Simulation summary

| formula | symmetry | case | method | result | measured |
|---|---|---|---|---|---|
| SrMo2SnAs6 | P-1 | - | r2SCAN meta-GGA | density 6.08 g/cm³; energy above competing phases 73 meV/atom; cohesive energy 3.74 eV/atom; states at Fermi level 0.23 per eV per atom | - |
| orthorhombic CaCu2O3 | Pmmn | - | r2SCAN+U | bulk modulus 64 GPa | - |
| Mn2TiO6 | Pnc2 | - | r2SCAN+U | volume 10 Å³/atom | - |
| trigonal Ba2SrFeN3 | P-3 | - | r2SCAN meta-GGA | volume 21 Å³/atom | - |
| cubic MnCr2Te4 | Fd-3m | - | r2SCAN+rVV10 | largest atomic moment 4.28 μB; magnetisation 0.68 T; size of the spin polarisation at Fermi level 100 %; lead of parallel spins over the best other order 24.7 meV per magnetic atom | - |
| Ti2CuSn | Ama2 | - | r2SCAN meta-GGA | density 6.80 g/cm³; energy above competing phases 138 meV/atom; cohesive energy 4.31 eV/atom; states at Fermi level 0.54 per eV per atom | - |
| hexagonal ZnSiO3 | P63/mmc | - | r2SCAN meta-GGA | energy of formation -2.1 eV/atom | ZnSiO3 (phase not stated): formation enthalpy = -1260 kJ/mol (298 K) |
| cubic Mg3VO4 | Pm-3m | - | r2SCAN meta-GGA | largest atomic moment 2.15 μB; magnetisation 0.00 T; lead of parallel spins over the best other order -137 meV per magnetic atom | - |
| tetragonal YMn2AlGe | I4mm | - | r2SCAN meta-GGA | net moment 0.0 μB/atom | - |
| monoclinic Zn2Ti3O8 | P21/c | - | r2SCAN meta-GGA | density 3.89 g/cm³; energy above competing phases 114 meV/atom; cohesive energy 5.76 eV/atom | ZnTi1.5O4 (alloy, spinel, Fd-3m): density = 4.52 g/cm³ (X-ray density) |
| hexagonal GaCr2VN2 | P-6m2 | - | r2SCAN meta-GGA | largest atomic moment 2.22 μB; magnetisation 0.00 T; size of the spin polarisation at Fermi level 0.00 %; lead of parallel spins over the best other order -186 meV per magnetic atom | - |
| trigonal Mn2TiO4 | P-3m1 | - | r2SCAN+U | net moment 0.0 μB/atom | Mn2TiO4 (spinel, Fd-3m): saturation moment per atom = 0.071 μB (4.2 K, saturation) |
| rhombohedral TlGeTe | R-3m | - | r2SCAN+rVV10 | shear modulus 17 GPa; Young's modulus 43 GPa | - |
| triclinic CuHfSnO5 | P1 | - | r2SCAN+rVV10 | calculated band gap 0.2 eV | - |
| tetragonal Zn2O | P42/mmc | - | r2SCAN meta-GGA | density 5.45 g/cm³; energy above competing phases 263 meV/atom; cohesive energy 2.76 eV/atom; states at Fermi level 0.12 per eV per atom | - |
| monoclinic Sc2SeS2 | C2/m | - | r2SCAN meta-GGA | volume 22 Å³/atom | - |
| tetragonal Be6SiP2S | P-4m2 | - | HSE06 hybrid DFT | calculated least direct gap 0.83 eV | - |
| HfNb2S2 | I4mm | - | MS2 | volume 18 Å³/atom | - |
| tetragonal CsNa2SbSe4 | I-42m | - | r2SCAN+rVV10 | calculated band gap 1.9 eV | - |
| monoclinic BP3O6N2 | C2 | - | r2SCAN+rVV10 | density 2.90 g/cm³; energy above competing phases 22 meV/atom; cohesive energy 5.54 eV/atom | - |
| tetragonal LaNbV2Se5 | P4/nbm | - | r2SCAN+rVV10 | volume 21 Å³/atom | - |
| SrInRhO4 | P21/m | - | r2SCAN meta-GGA | energy of formation -1.9 eV/atom | - |
| triclinic AgTeOF5 | P-1 | - | r2SCAN meta-GGA | density 4.82 g/cm³; energy above competing phases 8 meV/atom; cohesive energy 3.27 eV/atom | - |
| hexagonal Zr2AlN | P63/mmc | (10-11) surface plane, alternative termination | r2SCAN meta-GGA | surface energy 1.8 J/m2 | - |
| CuFeSc2O5 | Pmma | - | r2SCAN+U | density 4.46 g/cm³; energy above competing phases 146 meV/atom | - |
| hexagonal TiNiSi | P-62m | - | r2SCAN meta-GGA | bulk modulus 186 GPa | - |
| Hf25Te52 | P-3 | - | rev-vdW-DF2 | net moment 0.0 μB/atom | - |
| TaMoCrC | P4/nmm | - | r2SCAN meta-GGA | largest atomic moment 2.94 μB | - |
| tetragonal LaAg5In2 | P4/mmm | - | r2SCAN meta-GGA | energy of formation -0.1 eV/atom | - |
| orthorhombic CuMgV2O6 | C2221 | - | r2SCAN+U | density 3.72 g/cm³; energy above competing phases 176 meV/atom | - |
| NiAs-type MgTe | P63/mmc | - | diffusion Monte Carlo on cohesion (with LDA's fixed nodes, against r2SCAN) | correction by diffusion Monte Carlo to the cohesive energy 0.02 eV per atom | - |
| orthorhombic Cr5PdGa6 | Immm | (123) surface plane | r2SCAN meta-GGA | work function 4.5 eV | - |